Within HSE06+D3, tetragonal Zn2GeTe4 (I-42m) is found to have a formation energy of -0.29 eV per atom.